Calculated properties

r2SCAN gives a Ga atom (bonded to 4 O; 3.70 Å from the defect) at an O vacancy holding one H (charge -1; as H on metal; the missing O was bonded to 3 Ga; nearest metals Ga at 1.6 Å, Ga at 1.7 Å, Ga at 2.1 Å, Ga at 3.2 Å and Ga at 3.6 Å) in a-Ga-Zn-O (cation ratio Ga:Zn = 5:1) (remark: not checked against measurements; a learned potential made the glass; metals trap two of the electrons; without the cell's charged background, about 0.2 eV higher per unit of positive charge; with the core hole its sign may differ) a Ga 1s BE shift (initial state only) vs. mean Ga BE of the defect-free film of 0.26 eV and an initial-state Ga 1s core-level binding energy shift relative to the same atom in the defect-free structure of 0.08 eV.

r²SCAN+rVV10 predicts that the reaction ZnEt* → Zn* + Et* (further dissociation; following ZnEt2 → ZnEt* + Et*; the grafted Zn is bonded to three Cu of the surface) on Cu(111) clean surface (periodic surface cell, 0.88 nm²) (remark: other bonds change too) has a TS bond length of the Zn–C bond that is cleaved of 2.51 Å and a ν_i(TS), lower bound of 85 cm⁻¹.

r²SCAN+rVV10//rev-vdW-DF2 predicts that SiH3* on Si-terminated PtSi(011) (b < a < c) at a preadsorbed Cl coverage of 6.3 nm⁻² (cell cross-section 1.58 nm^2) (remark: the same calculation in rev-vdW-DF2 missed its lab check on clean surfaces; the surface itself rearranges) has a formation energy with SiH4(g) and H2(g) as reference states of -0.32 eV and a coverage-induced change in adsorption energy from the clean surface (positive if weaker) of 0.73 eV.

PBEsol ΔSCF on r²SCAN+rVV10 geometries gives a C atom (bonded to 3 H and Al, and to Hf of the surface) of intact adsorbed AlMe2(OiPr) on bare monoclinic HfO2(-111) (coverage 0.76 per nm²) (remark: its lab check passed, but had no case like this) a binding energy E_b of the carbon 1s level with respect to the vacuum level of the surface without adsorbates (calibrated to one measured line) of 288.83 eV.